Calculated properties

- Ag₂MgSiS₄ (#82), Mg_Si defect: r²SCAN with HSE06 band edges (0/-1) charge transition level above the VBM 0.89 eV, (0/-1) charge transition level below the CBM 2.04 eV, (-1/-2) charge transition level above the VBM 1.39 eV, (-1/-2) charge transition level below the CBM 1.54 eV
- K2NiF4-type Sr₂HfO₄, Vac_O defect, site 4e at 0 0 0.16: DD-RSH-CAM (remark: further charges may be stable; The perfect crystal gains by a distortion that a defect or a carrier set off in another calculation, so it is probably unstable at 0 K, and these numbers are for the undistorted form) (+2/+1) charge transition level above the VBM 4.17 eV, (+2/+1) charge transition level below the CBM 2.54 eV, (+1/0) charge transition level above the VBM 4.87 eV, (+1/0) charge transition level below the CBM 1.84 eV
- CaYCuTeSe₂ (#63), Hᵢ defect: r²SCAN+rVV10 with HSE06 band edges (remark: further charges may be stable) (+1/-1) charge transition level above the VBM 0.76 eV, (+1/-1) charge transition level below the CBM 0.71 eV
- SrLu2O4 (Pnma), O vacancy, site 4c at 0.48 0.25 0.28: DD-RSH-CAM (remark: further charges may be stable) (+2/+1) charge transition level above the VBM 3.72 eV, (+2/+1) charge transition level below the CBM 3.06 eV, (+1/0) charge transition level above the VBM 4.94 eV, (+1/0) charge transition level below the CBM 1.83 eV
- CdInSbTe (#160), Vac_Sb defect: r²SCAN+rVV10 with HSE06 band edges (remark: further charges may be stable) (+1/-1) charge transition level above the VBM 0.34 eV, (+1/-1) charge transition level below the CBM 0.48 eV
- Mg₂BrCl₃ (#166), O_Br defect: hybrid DFT (HSE06) (+1/0) charge transition level above the VBM 1.07 eV, (+1/0) charge transition level below the CBM 5.45 eV, (0/-1) charge transition level above the VBM 1.96 eV, (0/-1) charge transition level below the CBM 4.55 eV
- Lu₆WO₁₂ (#148), Hᵢ defect: hybrid DFT (HSE06) (+1/0) charge transition level above the VBM 3.46 eV, (+1/0) charge transition level below the CBM 0.86 eV, (0/-1) charge transition level above the VBM 3.73 eV, (0/-1) charge transition level below the CBM 0.59 eV
- SrAs2O6 (P-31m), W on As's site: r²SCAN with HSE06 band edges (remark: further charges may be stable) (+1/0) charge transition level above the VBM 3.62 eV, (+1/0) charge transition level below the CBM 1.97 eV